amorphous HfO2 with 6.7 OH per nm², reaction O-H* + Zr(NMe2)4 → O-Zr(NMe2)3* + HNMe2 (first ligand exchange), 1.19 nm² cell by r2SCAN+rVV10 (remark: this method missed its lab check on barriers; no saddle was found; one patch of a glass that a learned potential made; the barrier from the intact adsorbed state is unknown) => activation energy from the start of the reaction path 0.00 eV, energetic span of the reaction path, desorption included (largest rise from any state to a later one) 0.82 eV
quartz (silicon(IV) oxide) (P3221), nearest-neighbor Ga(Si)–C(O) pair, most favourable atomic arrangement for each defect charge by r²SCAN (remark: the pair may not be bound; the supercell may bias an open shell's anisotropy; depends on the cell's size; not checked against measurements) => rate of change of the formation energy with equibiaxial tensile strain in (001), charge -2, Fermi level at the top of the valence band -55 meV/%, minimum ∂E_form/∂ε over orientations, uniaxial tension along [100] with lateral relaxation, charge state -2, Fermi level at Ev -93 meV/%, max. dE_f/dε over orientations (uniaxial stress ∥ [100], tensile ε > 0, q = -2, EF = E_VBM) 45 meV/%
a-Ta3N5, one H2 molecule, lowest-energy site in one cell, centered 2.43 Å from the nearest atom of the pristine glass, shortest contact H–N 2.11 Å by r2SCAN+rVV10 (remark: not checked against measurements; a learned potential made the glass; for the intact gas, which may also react with the glass) => incorporation energy relative to the isolated gas species (negative if bound) 0.21 eV, E_sol(with ZPE) − E_sol(without ZPE) 0.15 eV
ordered Hf0.5Zr0.5O2 (Pc), nearest-neighbor Al(Zr)–Al(Hf) pair, polar orthorhombic polymorph, (001) planes occupied alternately by hafnium and zirconium, defect with net charge -1, electron spin 1/2 and symmetry close to C1 by HSE (remark: this charge is never the stable one) => total spin population on the Al atoms -0.01 electrons, total spin population on the Hf atoms -0.01 electrons, total spin population on the O atoms 1.03 electrons, total spin population on the Zr atoms -0.01 electrons
p(2×2)-O/Ir(111) (0.25 ML, fcc hollow), F atom (bonded to Si, and to Ir of the surface) of intact adsorbed SiMe3F, surface coverage 0.98 nm⁻² by PBEsol ΔSCF on r2SCAN+rVV10 geometries (remark: its lab check passed, but had no case like this) => F 1s core-level binding energy relative to EF (calibrated against one experimental peak) 685.40 eV
clean GaN(10-10), ordered monolayer of the carboxylic acid C12H22O2 (R-COOH → RCOO* + H*, R = undec-10-enyl, H* on a surface anion), 3.04 molecules per square nanometre, with 1 in the computational cell by BEEF-vdW on rev-vdW-DF2 geometries (remark: this kind of calculation missed its lab check; such changes were mostly too negative) => work function change upon coating (vacuum level shift, no band bending) -1.02 eV
gaseous CH2F, name: fluoromethyl radical by binary-encounter-Bethe (BEB) theory on G0W0 levels//ωB97X-D3(BJ) (remark: this method missed its lab check) => maximum of the total ionization cross section σ_ion(E) for electron collisions 3.83 Å²
OsAl (Pm-3m), free-standing 3.15 nm thick (100) film, 21 atomic layers, both faces Al-terminated by PBEsol + non-self-consistent spin-orbit coupling on rescaled r2SCAN geometries => DOS at EF 0.541 states/(eV atom)
reaction 2 Ni(dmap)2(g) + SiH2I2(g) → Ni2Si(s) + 2 Hdmap(g) + 2 CH3N(CH3)CH2C(CH3)O(g) + H2(g) + I2(g), Hdmap: 1-dimethylamino-2-propanol, dmap: 1-dimethylamino-2-propoxide by rev-vdW-DF2 (remark: this method missed its lab check, putting depositions too far uphill) => electronic energy of reaction -0.24 eV, reaction free energy at 200 °C with each gas at 1 bar -3.28 eV, reaction free energy at 300 °C with each gas at 1 bar -3.87 eV, reaction free energy at 400 °C with each gas at 1 bar -4.45 eV
AlN in the zinc blende structure with calcium occupying 6.25% of the cation sites and compensating vacancies at 2.08% of the nitrogen sites, fully relaxed, single Al45Ca3N47 SQS by r2SCAN+rVV10 => ECN of Al 3.9, average bond length of Al 1.892 Å, ECN of Ca 3.3, average bond length of Ca 2.196 Å, ECN of N 3.8, average bond length of N 1.896 Å
α-quartz GeO2 (P3121), F on O's site next to Si on Ge's site, charge +1, C1 symmetry, local vibrational mode: the 3rd highest of 9 by r²SCAN (remark: its lab check passed, but had no case like this; may lie within the host's longitudinal optical band) => harmonic wavenumber ν̃ 1028 cm⁻¹, harmonic frequency with the defect's ²⁸Si replaced by ³⁰Si 1024 cm⁻¹
reaction Co(acac)3* → Co(CH3C(O)CHC(CH2)O)(acac)2* + H* on Co/Si-terminated CoSi(100) precovered with 1.9 N(CH3)2 per nm², 1.56 nm² cell, acac: acetylacetonate by r2SCAN+rVV10//rev-vdW-DF2 (remark: the same calculation in rev-vdW-DF2 missed its lab check on clean surfaces' barriers; the energy of spin polarization is rev-vdW-DF2's; the slab's lower magnetic state isn't used) => activation energy from the adsorbed reactant 0.70 eV, transition-state energy relative to that on the clean surface, both referenced to the gas phase 0.98 eV
theta-aluminum(III) oxide, nearest-neighbor V(O)–Si(Al) pair, charge 0, spin 1/2, on the Al site with 4 O at a mean 1.77 Å and the O site with 3 Al at a mean 1.79 Å, about C1 symmetry, nucleus: Al with 5 O at 1.87 to 2.04 Å, with the most spin by r2SCAN on HSE06 geometries => quadrupole coupling constant CQ(²⁷Al) 3.52 MHz, Voronoi spin population of the atom 0.292 electrons
anatase (titanium(IV) oxide), Ni(Ti) defect, spin state with total moment 2 μB for defect charge +2 and 1 μB for defect charge +1 by HSE (remark: the same atoms are lower as another defect; the host also self-traps holes; from an extrapolated curve; such barriers missed their lab check, and real ones can be far lower) => classical thermal barrier for hole capture from the 1D configuration-coordinate model, starting charge state +1 0.07 eV, Marcus hole-capture barrier, q = +1 0.07 eV
gas-phase ligand-exchange reaction SiH2I2 + TiCl4 → SiHClI2 + TiHCl3 by ωB97X-D3(BJ) => d(Si-H) for the reacting bond of reactant 1 1.48 Å, Mayer bond order of the reacting Si-H bond in the first reactant 0.94, Hirshfeld charge q_Si in reactant 1 0.24 e, Ti–Cl interatomic distance for the bond undergoing reaction in the second reactant 2.16 Å, Mayer bond order (MBO) of the reactive Ti–Cl bond in the second reactant 1.20, Hirshfeld atomic charge q(Ti) in the second reactant 0.42 e
reaction Ti(N(CH3)2)3Cp(g) + 33/8 SiH2Cl2(g) → TiSi(s) + 2 SiHCl3(g) + 3 CH3NCH2(g) + 9/8 SiCl2(g) + 5/2 C2H4(g) + 17/8 H2(g) by rev-vdW-DF2 (remark: this method missed its lab check, putting depositions too far uphill) => electronic energy of reaction 5.59 eV, reaction free energy at 200 °C with each gas at 1 bar 1.24 eV, reaction free energy at 300 °C with each gas at 1 bar 0.42 eV, reaction free energy at 400 °C with each gas at 1 bar -0.41 eV